1. monoclinic Fe2CoPt6Ni3 intermetallic in C2/m: DFT (PBEsol) energy of mixing ΔE_mix (reference states: FePt2Ni and CoPt2Ni, both in space group P4/mmm) 4.754 meV per atom, Poisson's ratio (Voigt–Reuss–Hill average) 0.307, longitudinal wave speed cL in a polycrystal 4.927 km s⁻¹, polycrystalline transverse sound velocity 2.599 km s⁻¹, Debye temperature (elastic) 366.9 K